{"compound": "PtFr2Cl6", "space_group": "Fm-3m", "system": "Se substitutional on Cl (SeCl), on 1 of 24 sublattice sites", "method": "HSE03", "calculated energy separation between the highest filled and lowest empty states [eV]": 1.259, "total magnetic moment per cell [μ_B]": 1, "largest local spin magnetic moment μ_spin [μ_B]": 0.548}